Computed values

Mg₃Ag₂Au₄ (C2/c) was studied in r2SCAN meta-GGA, where its 4d-projected local density of states at the Fermi level per eV per silver atom equals 0.038 and its 5d-projected local density of states at the Fermi level per eV per gold atom equals 0.054.
MgPtAuZn (I-4m2) was studied in r2SCAN meta-GGA, where its 5d-projected local density of states at the Fermi level per eV per platinum atom equals 0.37, its 5d-projected local density of states at the Fermi level per eV per gold atom equals 0.15 and its 3d-projected local density of states at the Fermi level per eV per zinc atom equals 0.005.
Within r2SCAN meta-GGA, Y₃Ni₄Ga₂ (C2/m) is found to have a 4d-projected local density of states at the Fermi level per eV per yttrium atom of 0.60, a 3d-projected local density of states at the Fermi level per eV per nickel atom of 0.47, a 4s-projected local density of states at the Fermi level per eV per gallium atom of 0.031 and a 4p-projected local density of states at the Fermi level per eV per gallium atom of 0.46.
Within r2SCAN meta-GGA, FePt₂ (Immm) is found to have a 3d-projected local density of states at the Fermi level per eV per iron atom of 0.59 and a 5d-projected local density of states at the Fermi level per eV per platinum atom of 0.43.
Within r2SCAN meta-GGA, Hf₂Ni₃Si₄ (Cmce) is found to have a 5d-projected local density of states at the Fermi level per eV per hafnium atom of 0.53, a 3d-projected local density of states at the Fermi level per eV per nickel atom of 0.36 and a 3p-projected local density of states at the Fermi level per eV per silicon atom of 0.15.
VGaSn (Pnma) was studied in r2SCAN meta-GGA, where its 3d-projected local density of states at the Fermi level per eV per vanadium atom equals 0.61, its 4s-projected local density of states at the Fermi level per eV per gallium atom equals 0.019, its 4p-projected local density of states at the Fermi level per eV per gallium atom equals 0.17, its 5s-projected local density of states at the Fermi level per eV per tin atom equals 0.042 and its 5p-projected local density of states at the Fermi level per eV per tin atom equals 0.26.
Within r2SCAN meta-GGA, CsRh₂As₂ (I4/mmm) is found to have a 4d-projected local density of states at the Fermi level per eV per rhodium atom of 0.33, a 4s-projected local density of states at the Fermi level per eV per arsenic atom of 0.006 and a 4p-projected local density of states at the Fermi level per eV per arsenic atom of 0.31.
SrRhAl3 (P4/nmm) was studied in r2SCAN meta-GGA, where its 4d-projected local density of states at the Fermi level per eV per strontium atom equals 0.30, its 4d-projected local density of states at the Fermi level per eV per rhodium atom equals 0.97 and its 3p-projected local density of states at the Fermi level per eV per aluminum atom equals 0.25.
Cu₂Au₂Zn₇ (C2/m) was studied in r2SCAN meta-GGA, where its 3d-projected local density of states at the Fermi level per eV per copper atom equals 0.055, its 5d-projected local density of states at the Fermi level per eV per gold atom equals 0.048 and its 3d-projected local density of states at the Fermi level per eV per zinc atom equals 0.004.
Within r2SCAN meta-GGA, Pd₈Sn₂P (C2/m) is found to have a 4d-projected local density of states at the Fermi level per eV per palladium atom of 0.23, a 5s-projected local density of states at the Fermi level per eV per tin atom of 0.041, a 5p-projected local density of states at the Fermi level per eV per tin atom of 0.41 and a 3p-projected local density of states at the Fermi level per eV per phosphorus atom of 0.36.
Within r2SCAN+rVV10, Sr₄Pt (Cmce) is found to have a 4d-projected local density of states at the Fermi level per eV per strontium atom of 0.55 and a 5d-projected local density of states at the Fermi level per eV per platinum atom of 0.037.
La5Y2In (Fmm2) was studied in r2SCAN meta-GGA, where its 5d-projected local density of states at the Fermi level per eV per lanthanum atom equals 1.28, its 4f-projected local density of states at the Fermi level per eV per lanthanum atom equals 0.16, its 4d-projected local density of states at the Fermi level per eV per yttrium atom equals 1.25, its 5s-projected local density of states at the Fermi level per eV per indium atom equals 0.033 and its 5p-projected local density of states at the Fermi level per eV per indium atom equals 0.63.
Within r2SCAN+rVV10, NiS2 (R-3m) is found to have a 3d-projected local density of states at the Fermi level per eV per nickel atom of 0.21 and a 3p-projected local density of states at the Fermi level per eV per sulfur atom of 0.23.
Within r2SCAN meta-GGA, BaSn₃Ge (Cm) is found to have a 5d-projected local density of states at the Fermi level per eV per barium atom of 0.32, a 5s-projected local density of states at the Fermi level per eV per tin atom of 0.067, a 5p-projected local density of states at the Fermi level per eV per tin atom of 0.29, a 4s-projected local density of states at the Fermi level per eV per germanium atom of 0.072 and a 4p-projected local density of states at the Fermi level per eV per germanium atom of 0.23.
Pd₈Cu₂S (Immm) was studied in r2SCAN meta-GGA, where its 4d-projected local density of states at the Fermi level per eV per palladium atom equals 0.60, its 3d-projected local density of states at the Fermi level per eV per copper atom equals 0.33 and its 3p-projected local density of states at the Fermi level per eV per sulfur atom equals 0.55.
Ta2NbW5 (I4/mmm) was studied in r2SCAN meta-GGA, where its 5d-projected local density of states at the Fermi level per eV per tantalum atom equals 0.28, its 4d-projected local density of states at the Fermi level per eV per niobium atom equals 0.28 and its 5d-projected local density of states at the Fermi level per eV per tungsten atom equals 0.33.
CaAg₃In₂ (P6₃/mmc) was studied in r2SCAN meta-GGA, where its 3d-projected local density of states at the Fermi level per eV per calcium atom equals 0.54, its 4d-projected local density of states at the Fermi level per eV per silver atom equals 0.054, its 5s-projected local density of states at the Fermi level per eV per indium atom equals 0.076 and its 5p-projected local density of states at the Fermi level per eV per indium atom equals 0.57.
Sc₄Zn₃Sn (R3̄m) was studied in r2SCAN meta-GGA, where its 3d-projected local density of states at the Fermi level per eV per scandium atom equals 1.14, its 3d-projected local density of states at the Fermi level per eV per zinc atom equals 0.019, its 5s-projected local density of states at the Fermi level per eV per tin atom equals 0.013 and its 5p-projected local density of states at the Fermi level per eV per tin atom equals 0.053.
Within r2SCAN meta-GGA, YSc2MgN (P4/mmm) is found to have a 4d-projected local density of states at the Fermi level per eV per yttrium atom of 1.07, a 3d-projected local density of states at the Fermi level per eV per scandium atom of 1.06 and a 2p-projected local density of states at the Fermi level per eV per nitrogen atom of 0.023.
CaPtIn₂ (Cmcm) was studied in r2SCAN meta-GGA, where its 3d-projected local density of states at the Fermi level per eV per calcium atom equals 0.29, its 5d-projected local density of states at the Fermi level per eV per platinum atom equals 0.18, its 5s-projected local density of states at the Fermi level per eV per indium atom equals 0.053 and its 5p-projected local density of states at the Fermi level per eV per indium atom equals 0.43.
Within r2SCAN meta-GGA, CaAl₄ (I4/mmm) is found to have a 3d-projected local density of states at the Fermi level per eV per calcium atom of 0.21 and a 3p-projected local density of states at the Fermi level per eV per aluminum atom of 0.19.
Within r2SCAN meta-GGA, Ti₃Mn₂Ga₆ (Pmmn) is found to have a 3d-projected local density of states at the Fermi level per eV per titanium atom of 1.02, a 3d-projected local density of states at the Fermi level per eV per manganese atom of 0.61, a 4s-projected local density of states at the Fermi level per eV per gallium atom of 0.016 and a 4p-projected local density of states at the Fermi level per eV per gallium atom of 0.16.
Within r2SCAN meta-GGA, DyIrSi (Pnma) is found to have a 5d-projected local density of states at the Fermi level per eV per dysprosium atom of 0.39, a 5d-projected local density of states at the Fermi level per eV per iridium atom of 0.31 and a 3p-projected local density of states at the Fermi level per eV per silicon atom of 0.22.
Within r2SCAN meta-GGA, Sr2Ir3Ga9 (C2/c) is found to have a 4d-projected local density of states at the Fermi level per eV per strontium atom of 0.41, a 5d-projected local density of states at the Fermi level per eV per iridium atom of 0.38, a 4s-projected local density of states at the Fermi level per eV per gallium atom of 0.035 and a 4p-projected local density of states at the Fermi level per eV per gallium atom of 0.24.
La₂Pt₄GaSi₃ (P4̄m2) was studied in r2SCAN meta-GGA, where its 5d-projected local density of states at the Fermi level per eV per lanthanum atom equals 0.68, its 4f-projected local density of states at the Fermi level per eV per lanthanum atom equals 0.074, its 5d-projected local density of states at the Fermi level per eV per platinum atom equals 0.30, its 4s-projected local density of states at the Fermi level per eV per gallium atom equals 0.032, its 4p-projected local density of states at the Fermi level per eV per gallium atom equals 0.45 and its 3p-projected local density of states at the Fermi level per eV per silicon atom equals 0.38.
Within r2SCAN meta-GGA, Ba₂RhZrO₆ (Fm3̄m) is found to have a 5d-projected local density of states at the Fermi level per eV per barium atom of 0.059, a 4d-projected local density of states at the Fermi level per eV per rhodium atom of 2.12, a 4d-projected local density of states at the Fermi level per eV per zirconium atom of 0.033 and a 2p-projected local density of states at the Fermi level per eV per oxygen atom of 0.28.
Within r2SCAN+rVV10, Ba2RhCu2 (R-3m) is found to have a 5d-projected local density of states at the Fermi level per eV per barium atom of 0.94, a 4d-projected local density of states at the Fermi level per eV per rhodium atom of 0.50 and a 3d-projected local density of states at the Fermi level per eV per copper atom of 0.13.
Within r2SCAN meta-GGA, ordered Hf₀.₁₂₅Zr₀.₈₇₅ (Immm) is found to have a 5d-projected local density of states at the Fermi level per eV per hafnium atom of 1.04 and a 4d-projected local density of states at the Fermi level per eV per zirconium atom of 0.86.
CaMg2Zn6 (P6/mmm) was studied in r2SCAN meta-GGA, where its 3d-projected local density of states at the Fermi level per eV per calcium atom equals 0.52 and its 3d-projected local density of states at the Fermi level per eV per zinc atom equals 0.005.
ZrTi₅ (C2/c) was studied in r2SCAN meta-GGA, where its 4d-projected local density of states at the Fermi level per eV per zirconium atom equals 0.50 and its 3d-projected local density of states at the Fermi level per eV per titanium atom equals 0.70.
Sc₅ZrAl₄ (P4/mmm) was studied in r2SCAN meta-GGA, where its 3d-projected local density of states at the Fermi level per eV per scandium atom equals 0.70, its 4d-projected local density of states at the Fermi level per eV per zirconium atom equals 1.10 and its 3p-projected local density of states at the Fermi level per eV per aluminum atom equals 0.19.
Within r2SCAN meta-GGA, Hf3Pd2N (Cmmm) is found to have a 5d-projected local density of states at the Fermi level per eV per hafnium atom of 0.86, a 4d-projected local density of states at the Fermi level per eV per palladium atom of 0.23 and a 2p-projected local density of states at the Fermi level per eV per nitrogen atom of 0.081.